Relaxed structures from a DFT study of Ti on Al's site at the threading mixed (a+c) dislocation in AlN (P63mc)

They can include metastable forms and reference structures, such as a clean host or a free molecule. Learned potentials proposed many of the starting structures, and made any amorphous part.

The defect in the dipole's cell (Al335N336Ti, charge -1), relaxed in r2SCAN:
672
Lattice="18.421 -18.8895 1.8583 18.7425 18.8895 -2.6399 0 0 9.9566" pbc="T T T"
N 22.887 11.661 -1.552
N 16.704 11.742 -1.473
Al 27.486 7.235 -1.422
N 19.825 11.7 -1.43
N 15.298 14.504 -1.366
Al 25.934 9.858 -1.276
N 18.459 14.422 -1.251
N 21.548 14.38 -1.285
Al 26.067 4.581 -1.062
Al 24.432 7.212 -1.088
Al 13.497 9.947 -1.144
Al 15.11 7.206 -0.995
Al 22.87 9.876 -1.006
Al 24.455 12.524 -1.025
N 20.383 17.1 -0.977
N 17.303 17.158 -0.969
Al 18.258 7.215 -0.884
Al 21.365 7.204 -0.914
Al 16.652 9.922 -0.941
Al 19.783 9.898 -0.895
Al 15.135 12.659 -0.934
Al 27.912 2.033 -0.8
Al 16.835 4.516 -0.794
Al 19.958 4.519 -0.769
Al 23.036 4.521 -0.847
Al 18.294 12.604 -0.798
Al 21.399 12.573 -0.827
Al 31.439 1.219 -0.674
Al 24.854 1.853 -0.683
Al 34.504 0.979 -0.625
Al 18.684 1.819 -0.574
Al 21.773 1.82 -0.601
Al 16.946 15.34 -0.604
Al 20.057 15.287 -0.58
Al 29.578 -0.476 -0.518
Al 23.595 -0.877 -0.376
Al 26.666 -0.797 -0.388
N 31.849 4.658 -0.347
Al 18.896 18.013 -0.273
Al 25.463 -3.558 -0.097
Al 9.44 0.451 -0.066
Al 33.398 3.703 -0.113
N 30.373 -4.293 -0.016
N 7.097 4.416 -0.009
Al 28.652 -3.446 0.122
Al 6.55 0.778 0.058
Al 3.494 0.868 0.064
Al 27.194 -6.237 0.198
Al 13.181 -3.683 0.237
N 28.968 4.64 0.306
N 8.837 7.102 0.312
Al 5.429 3.539 0.392
N 10.376 4.27 0.487
N 27.432 7.255 0.456
N 10.408 9.918 0.469
Al 30.355 -6.121 0.556
N 8.713 -4.665 0.63
Al 8.62 3.433 0.608
N 25.893 9.885 0.608
Al 11.767 -6.373 0.706
Al 30.529 3.816 0.689
Al 7.196 6.209 0.708
N 11.966 7.116 0.661
N 7.166 -7.271 0.786
N 26.046 4.56 0.819
N 24.41 7.214 0.799
N 13.52 9.944 0.773
N 32.657 -1.59 0.934
Al 29.014 6.393 0.865
N 15.125 7.192 0.917
N 22.846 9.891 0.886
N 24.407 12.563 0.862
Al 10.254 -9.02 0.97
Al 10.269 -3.881 0.997
N 13.678 4.411 0.97
N 23.04 4.509 1.045
N 18.267 7.208 1.019
N 21.362 7.202 0.981
Al 27.469 9.005 1.031
N 16.662 9.923 0.965
N 19.776 9.906 1.004
N 15.155 12.668 0.974
Al 32.241 -3.402 1.122
N 27.931 1.939 1.091
N 16.854 4.495 1.113
N 19.972 4.506 1.131
Al 10.363 6.126 1.051
N 18.282 12.62 1.105
N 21.368 12.598 1.069
Al 8.74 -6.416 1.198
N 5.813 -4.573 1.163
N 31.433 1.376 1.227
N 24.867 1.822 1.215
Al 11.938 8.975 1.205
N 29.567 -0.556 1.347
N 34.504 1.035 1.278
N 12.502 1.611 1.335
N 15.608 1.762 1.319
N 18.703 1.8 1.328
N 21.79 1.801 1.3
Al 25.983 6.345 1.296
N 20.011 15.32 1.321
N 16.907 15.36 1.3
Al 27.619 3.733 1.364
Al 13.556 6.259 1.424
Al 24.406 8.986 1.365
Al 13.517 11.786 1.367
N 7.791 -1.968 1.5
N 20.529 -0.909 1.539
N 23.612 -0.902 1.524
N 26.674 -0.845 1.507
Al 12.161 3.439 1.547
Al 22.928 6.306 1.539
Al 15.075 9.023 1.464
Al 22.905 11.654 1.536
N 4.72 -1.835 1.604
N 11.323 -1.33 1.638
N 14.357 -0.995 1.64
N 17.444 -0.919 1.575
Al 34.266 -0.794 1.626
Al 24.616 3.63 1.632
Al 16.713 6.315 1.601
Al 19.838 6.312 1.634
Al 18.219 9.013 1.583
Al 21.329 8.991 1.551
Al 16.689 11.726 1.595
Al 19.823 11.689 1.648
N 18.855 18.053 1.624
N 22.324 -14.386 1.715
N 19.207 -14.337 1.727
Al 7.375 -3.749 1.726
N 22.35 -3.62 1.744
Al 15.322 3.582 1.722
Al 15.26 14.457 1.696
N 19.249 -3.615 1.762
N 25.483 -3.594 1.811
Al 31.326 -0.503 1.774
N 9.414 0.483 1.796
Al 18.452 3.613 1.779
Al 21.551 3.611 1.752
N 33.377 3.79 1.76
Al 18.433 14.395 1.822
Al 21.533 14.357 1.798
Al 18.842 -17.979 1.949
N 16.149 -14.271 1.875
N 20.932 -11.685 1.876
N 24.081 -11.734 1.938
N 22.551 -9.018 1.943
N 20.942 -6.317 1.884
N 24.069 -6.32 1.927
N 16.178 -3.634 1.869
N 6.559 0.818 1.947
Al 23.378 0.918 1.939
Al 26.473 0.991 1.868
Al 29.566 1.345 1.902
N 17.832 -11.645 1.969
N 19.43 -8.991 1.962
N 17.845 -6.309 1.966
Al 4.382 -3.643 1.978
N 28.67 -3.478 2.02
Al 14.13 0.834 2.015
N 3.513 0.897 1.962
Al 17.201 0.897 1.996
Al 20.287 0.906 1.979
N 16.341 -8.98 2.129
N 25.697 -9.025 2.067
N 27.22 -6.26 2.109
N 13.155 -3.758 2.103
Al 33.023 2.007 2.05
Al 17.281 17.124 2.115
Al 20.357 17.073 2.1
Al 20.729 -15.295 2.215
N 14.762 -11.612 2.235
N 14.78 -6.34 2.186
Al 19.025 -1.803 2.216
Al 22.112 -1.8 2.192
Al 25.207 -1.761 2.205
Al 28.303 -1.628 2.21
Al 11.173 0.521 2.183
Al 17.657 -15.257 2.293
Al 15.953 -1.825 2.288
Al 9.488 -1.493 2.337
Al 6.338 -1.019 2.28
Al 3.234 -0.923 2.334
N 5.453 3.574 2.299
Al 22.472 -12.615 2.429
N 13.265 -8.971 2.442
Al 20.822 -4.506 2.386
Al 23.944 -4.494 2.412
Al 12.903 -1.968 2.399
Al 19.369 -12.581 2.451
Al 20.983 -9.901 2.517
Al 19.408 -7.2 2.53
Al 22.511 -7.209 2.504
N 30.406 -6.138 2.479
Al 17.746 -4.507 2.459
N 8.634 3.437 2.498
N 30.396 3.716 2.477
Al 16.31 -12.541 2.633
N 11.72 -11.596 2.649
Al 17.898 -9.881 2.618
Al 24.107 -9.927 2.564
Al 25.653 -7.191 2.612
N 11.715 -6.34 2.585
Al 27.124 -4.407 2.563
N 7.224 6.226 2.617
Al 16.345 -7.205 2.693
Al 14.722 -4.552 2.656
Al 8.191 1.592 2.654
Al 5.108 1.744 2.658
Al 2.026 1.804 2.66
N 28.949 6.378 2.742
Al 27.247 -9.943 2.76
N 10.144 -3.658 2.767
Al 31.939 4.62 2.787
Al 14.835 -9.862 2.872
N 10.203 -8.993 2.85
Al 28.801 -7.116 2.873
N 27.419 8.99 2.915
Al 13.282 -12.506 3.009
Al 13.296 -7.21 3.007
N 32.165 -3.443 2.989
N 10.418 6.125 2.973
N 8.686 -6.36 3.077
Al 11.704 -4.554 3.102
Al 30.426 -4.298 3.079
Al 7.098 4.376 3.053
N 11.972 8.959 3.122
N 27.503 3.666 3.225
N 25.924 6.318 3.183
Al 11.786 -9.86 3.256
N 13.583 6.242 3.335
N 24.366 8.973 3.253
N 13.544 11.785 3.284
Al 10.261 -7.249 3.446
N 12.142 3.449 3.439
Al 29.063 4.631 3.422
N 22.884 6.283 3.434
Al 8.807 7.09 3.372
N 15.093 9.017 3.375
N 21.31 8.984 3.447
N 22.888 11.66 3.426
N 34.235 -0.754 3.514
N 24.541 3.59 3.523
N 16.709 6.3 3.506
N 19.813 6.294 3.534
N 18.219 9.009 3.486
Al 10.38 9.914 3.531
N 16.708 11.734 3.504
N 19.827 11.698 3.548
N 7.278 -3.664 3.592
N 31.318 -0.483 3.638
N 15.299 3.561 3.629
Al 10.419 4.298 3.572
Al 27.484 7.24 3.562
N 15.309 14.477 3.608
Al 8.831 -4.626 3.746
N 18.415 3.588 3.682
N 21.497 3.58 3.651
Al 11.947 7.127 3.722
Al 25.933 9.858 3.702
N 18.461 14.416 3.727
N 21.549 14.378 3.694
N 18.857 -17.946 3.85
N 23.315 0.877 3.84
N 26.394 0.938 3.763
N 29.45 1.227 3.764
Al 13.497 9.943 3.834
Al 7.215 -7.258 3.883
N 4.318 -3.599 3.869
N 14.102 0.799 3.911
N 17.163 0.864 3.895
N 20.237 0.871 3.88
N 33.022 2.075 3.929
Al 26.06 4.581 3.92
Al 24.431 7.212 3.89
Al 32.632 -1.617 4.003
Al 13.655 4.453 4.031
Al 15.11 7.204 3.983
Al 16.654 9.917 4.037
Al 22.871 9.875 3.972
Al 24.455 12.524 3.953
Al 15.14 12.645 4.043
N 17.308 17.144 4.015
N 20.386 17.097 4.002
N 20.747 -15.266 4.118
N 18.982 -1.836 4.114
N 22.069 -1.835 4.092
N 25.167 -1.806 4.106
N 28.255 -1.714 4.105
N 11.155 0.553 4.058
Al 23.033 4.52 4.132
Al 18.258 7.214 4.094
Al 21.365 7.203 4.064
Al 19.783 9.896 4.083
N 17.664 -15.221 4.188
N 15.911 -1.862 4.184
N 9.43 -1.384 4.24
N 6.282 -0.965 4.183
N 3.184 -0.878 4.235
Al 27.863 2.021 4.177
Al 16.834 4.516 4.184
Al 19.957 4.519 4.21
Al 18.295 12.6 4.18
Al 21.399 12.572 4.151
N 19.371 -12.558 4.348
N 22.486 -12.592 4.332
Al 5.827 -4.597 4.26
N 20.792 -4.529 4.286
N 23.925 -4.52 4.319
N 12.884 -2.022 4.278
Al 34.482 1.002 4.344
Al 24.838 1.848 4.303
N 20.98 -9.892 4.417
N 19.384 -7.206 4.426
N 22.502 -7.217 4.408
N 17.704 -4.533 4.353
Al 31.34 1.373 4.403
Al 12.503 1.676 4.405
Al 15.592 1.793 4.394
Al 18.682 1.819 4.404
Al 21.767 1.819 4.378
Al 16.944 15.33 4.373
Al 20.057 15.285 4.398
N 16.298 -12.509 4.52
N 17.88 -9.869 4.51
N 24.118 -9.923 4.472
N 25.66 -7.207 4.525
N 14.661 -4.584 4.54
N 27.117 -4.451 4.48
Al 29.598 -0.52 4.45
N 8.142 1.655 4.545
Al 17.367 -17.033 4.577
N 16.305 -7.212 4.582
Al 7.739 -2.044 4.598
Al 20.512 -0.89 4.616
Al 23.596 -0.879 4.602
Al 26.671 -0.803 4.591
N 1.988 1.847 4.558
N 5.071 1.79 4.557
N 31.878 4.743 4.642
N 27.274 -9.956 4.677
Al 4.689 -1.868 4.682
Al 11.293 -1.212 4.733
Al 14.344 -0.953 4.716
Al 17.429 -0.895 4.652
Al 18.896 18.012 4.701
Al 19.237 -14.37 4.81
Al 22.341 -14.415 4.788
N 14.801 -9.855 4.757
N 28.831 -7.142 4.791
Al 19.238 -3.597 4.84
Al 22.334 -3.599 4.817
N 13.244 -12.488 4.884
N 13.241 -7.23 4.891
Al 25.464 -3.563 4.881
Al 9.44 0.45 4.912
Al 33.377 3.727 4.875
Al 16.197 -14.31 4.974
Al 20.944 -11.698 4.954
Al 24.074 -11.746 5.006
Al 19.441 -8.989 5.044
Al 22.545 -9.015 5.017
Al 17.852 -6.295 5.049
Al 20.937 -6.304 4.962
Al 24.053 -6.303 5
N 11.621 -4.63 4.97
N 30.378 -4.301 4.969
Al 16.179 -3.608 4.954
Al 6.55 0.777 5.035
Al 3.493 0.869 5.041
N 7.097 4.415 4.969
Al 17.864 -11.66 5.057
N 11.739 -9.869 5.136
Al 25.677 -9.023 5.135
Al 28.65 -3.453 5.109
Al 16.369 -8.978 5.217
Al 27.193 -6.242 5.178
Al 13.181 -3.682 5.214
Al 14.813 -11.629 5.327
N 10.203 -7.273 5.325
Al 14.802 -6.321 5.279
N 28.926 4.721 5.271
N 8.837 7.101 5.29
Al 5.429 3.539 5.37
N 27.42 7.281 5.441
N 10.408 9.917 5.447
Al 13.31 -8.984 5.536
Al 30.355 -6.13 5.535
Al 30.487 3.805 5.55
N 10.376 4.27 5.466
N 8.713 -4.666 5.607
Al 8.62 3.433 5.586
N 11.965 7.116 5.64
N 25.887 9.896 5.586
Al 11.781 -11.624 5.749
Al 11.767 -6.373 5.683
Al 7.196 6.209 5.686
N 7.167 -7.271 5.764
N 26.021 4.58 5.797
N 24.401 7.222 5.776
N 13.52 9.943 5.752
N 24.404 12.567 5.841
Al 10.253 -9.019 5.946
N 32.659 -1.647 5.891
N 13.678 4.411 5.948
Al 29.008 6.43 5.852
N 15.125 7.192 5.896
N 16.662 9.921 5.944
N 22.843 9.895 5.864
Al 10.269 -3.881 5.973
N 27.862 1.986 6.04
N 23.033 4.511 6.024
Al 10.363 6.126 6.029
N 18.266 7.208 5.997
N 21.359 7.204 5.96
Al 27.463 9.024 6.013
N 19.775 9.906 5.983
N 21.366 12.599 6.047
N 15.156 12.661 5.954
N 5.814 -4.573 6.141
Al 32.241 -3.441 6.073
N 16.853 4.495 6.092
N 19.969 4.506 6.11
N 18.282 12.618 6.083
Al 8.74 -6.416 6.176
N 34.579 1.017 6.24
N 24.852 1.825 6.201
Al 11.937 8.975 6.183
N 29.579 -0.566 6.313
N 31.655 1.136 6.301
N 12.502 1.611 6.313
N 15.607 1.763 6.298
N 18.701 1.8 6.307
N 21.784 1.802 6.279
Al 27.608 3.779 6.322
Al 25.974 6.36 6.274
Al 24.402 8.992 6.343
Al 13.516 11.785 6.346
N 20.01 15.319 6.299
N 16.905 15.352 6.279
Al 13.555 6.259 6.402
Al 15.074 9.023 6.443
N 17.334 -16.988 6.469
N 7.792 -1.969 6.478
N 20.528 -0.909 6.517
N 23.608 -0.901 6.501
N 26.669 -0.833 6.484
Al 12.16 3.439 6.525
Al 22.925 6.308 6.517
Al 21.328 8.991 6.529
Al 22.903 11.656 6.515
N 4.721 -1.836 6.582
N 11.324 -1.328 6.616
N 14.357 -0.994 6.618
N 17.444 -0.919 6.553
Al 34.255 -0.803 6.578
Al 24.609 3.635 6.611
Al 16.713 6.315 6.579
Al 19.837 6.312 6.613
Al 18.219 9.012 6.561
Al 16.69 11.724 6.575
Al 19.823 11.688 6.627
N 18.852 18.052 6.6
N 22.324 -14.386 6.693
N 19.205 -14.336 6.706
Al 7.375 -3.75 6.704
N 19.249 -3.615 6.74
N 22.35 -3.62 6.722
Ti 29.758 1.63 6.727
Al 15.322 3.582 6.701
Al 21.547 3.611 6.731
N 33.383 3.762 6.745
Al 15.258 14.45 6.672
N 16.179 -3.633 6.847
N 25.483 -3.591 6.789
Al 31.32 -0.609 6.782
N 9.414 0.483 6.774
Al 26.474 1.006 6.844
Al 18.45 3.613 6.757
Al 18.433 14.393 6.8
Al 21.532 14.358 6.776
Al 18.837 -17.974 6.923
N 16.148 -14.265 6.86
N 20.932 -11.684 6.855
N 24.081 -11.734 6.916
N 17.833 -11.642 6.949
N 19.431 -8.99 6.941
N 22.551 -9.018 6.921
N 17.847 -6.306 6.944
N 20.943 -6.317 6.862
N 24.07 -6.319 6.905
N 6.561 0.817 6.925
N 3.52 0.897 6.94
Al 23.372 0.918 6.918
N 25.697 -9.025 7.046
Al 4.383 -3.644 6.956
N 28.669 -3.471 7.008
Al 14.13 0.834 6.993
Al 17.2 0.897 6.975
Al 20.284 0.905 6.958
Al 33.124 1.96 7.02
N 16.345 -8.973 7.107
N 27.221 -6.259 7.088
N 13.156 -3.755 7.081
Al 17.277 17.12 7.081
Al 20.355 17.073 7.076
Al 20.727 -15.294 7.193
N 14.766 -11.589 7.212
N 14.781 -6.336 7.163
Al 19.025 -1.803 7.194
Al 22.111 -1.8 7.169
Al 25.207 -1.757 7.179
Al 28.306 -1.607 7.176
Al 11.173 0.521 7.161
Al 17.652 -15.255 7.272
Al 15.953 -1.824 7.266
Al 9.489 -1.496 7.316
Al 6.339 -1.019 7.258
Al 3.235 -0.924 7.312
N 5.454 3.574 7.278
Al 19.368 -12.58 7.429
Al 22.472 -12.615 7.407
N 13.267 -8.96 7.42
Al 17.746 -4.506 7.437
Al 20.822 -4.506 7.364
Al 23.945 -4.493 7.389
Al 12.904 -1.967 7.377
N 30.38 3.677 7.403
Al 20.983 -9.901 7.495
Al 24.107 -9.927 7.542
Al 19.408 -7.199 7.508
Al 22.512 -7.209 7.482
N 30.406 -6.141 7.457
Al 27.124 -4.404 7.54
N 8.635 3.437 7.477
Al 16.306 -12.534 7.609
N 11.716 -11.568 7.628
Al 17.898 -9.879 7.596
Al 25.653 -7.19 7.59
N 11.715 -6.334 7.563
Al 14.722 -4.549 7.634
Al 8.192 1.592 7.632
Al 5.112 1.743 7.637
Al 2.036 1.803 7.638
N 7.224 6.227 7.596
Al 27.247 -9.943 7.739
Al 16.347 -7.201 7.672
N 10.143 -3.654 7.743
Al 31.921 4.575 7.723
N 28.956 6.364 7.734
N 10.199 -8.98 7.828
Al 14.838 -9.849 7.851
Al 28.801 -7.116 7.852
N 27.42 8.989 7.896
Al 13.281 -12.466 8
Al 13.297 -7.202 7.986
N 32.169 -3.461 7.953
Al 7.099 4.377 8.031
N 10.418 6.126 7.952
N 8.684 -6.354 8.055
Al 11.704 -4.549 8.079
Al 30.425 -4.297 8.052
N 11.972 8.961 8.1
Al 11.784 -9.84 8.234
N 27.512 3.675 8.201
N 25.923 6.32 8.161
N 24.366 8.974 8.232
N 13.583 6.243 8.313
N 13.542 11.791 8.263
Al 10.26 -7.24 8.424
N 12.142 3.449 8.417
Al 29.089 4.604 8.397
N 22.884 6.285 8.412
Al 8.807 7.091 8.35
N 15.092 9.019 8.354
N 21.309 8.986 8.425
N 34.22 -0.767 8.477
N 24.545 3.594 8.503
N 16.709 6.301 8.484
N 19.813 6.295 8.513
N 18.217 9.012 8.464
Al 10.38 9.916 8.509
N 7.277 -3.662 8.571
N 15.3 3.561 8.607
N 21.499 3.58 8.63
Al 10.42 4.298 8.55
Al 8.831 -4.621 8.725
N 31.278 -0.588 8.658
N 26.435 0.955 8.749
N 18.416 3.588 8.661
Al 11.948 7.129 8.7
N 18.881 -17.95 8.824
N 4.317 -3.598 8.848
N 23.327 0.879 8.819
N 29.599 1.392 8.799
Al 7.213 -7.25 8.862
N 14.103 0.799 8.889
N 17.164 0.864 8.874
N 20.241 0.872 8.859
N 33.058 2.039 8.9
Al 32.644 -1.664 8.989
N 11.155 0.553 9.036
Al 13.655 4.454 9.009
N 20.751 -15.266 9.096
N 18.982 -1.836 9.093
N 22.07 -1.834 9.071
N 25.167 -1.799 9.081
N 28.253 -1.672 9.071
N 17.672 -15.225 9.168
Al 5.825 -4.594 9.239
N 15.911 -1.863 9.163
N 9.429 -1.384 9.219
N 6.282 -0.964 9.161
N 3.182 -0.878 9.213
N 19.372 -12.558 9.326
N 22.487 -12.592 9.31
N 17.703 -4.533 9.331
N 20.791 -4.528 9.264
N 23.926 -4.517 9.297
N 12.883 -2.022 9.256
N 20.979 -9.892 9.395
N 19.384 -7.207 9.405
N 22.503 -7.216 9.386
Al 12.504 1.676 9.383
Al 15.593 1.793 9.372
N 16.296 -12.514 9.497
N 17.879 -9.871 9.489
N 24.118 -9.922 9.45
N 25.661 -7.204 9.504
N 14.66 -4.585 9.519
N 27.117 -4.441 9.456
N 8.142 1.655 9.523
N 1.989 1.846 9.538
N 5.071 1.791 9.536
Al 17.4 -17.041 9.553
N 16.304 -7.215 9.561
Al 7.738 -2.042 9.577
Al 17.429 -0.895 9.63
Al 20.512 -0.89 9.594
N 27.274 -9.955 9.655
N 14.798 -9.862 9.739
Al 4.688 -1.867 9.659
Al 11.293 -1.212 9.711
Al 14.343 -0.953 9.694
Al 19.242 -14.37 9.788
Al 22.344 -14.415 9.767
N 28.83 -7.138 9.77
Al 19.238 -3.597 9.819
Al 22.333 -3.599 9.796
Al 16.199 -14.317 9.945
N 13.24 -12.507 9.879
Al 20.944 -11.698 9.932
N 13.24 -7.232 9.87
Al 20.936 -6.304 9.94
N 11.62 -4.63 9.948
Al 16.178 -3.609 9.932
Al 17.862 -11.662 10.033
Al 24.075 -11.745 9.985
Al 19.44 -8.99 10.022
Al 22.545 -9.014 9.995
Al 17.851 -6.297 10.028
Al 24.053 -6.301 9.978
N 11.738 -9.872 10.116
Al 25.677 -9.021 10.113
Al 16.367 -8.982 10.197
Al 14.812 -11.64 10.307
N 10.203 -7.274 10.304
Al 14.801 -6.322 10.258
Al 13.309 -8.987 10.515
Al 11.783 -11.628 10.729
N 17.34 -16.996 11.453
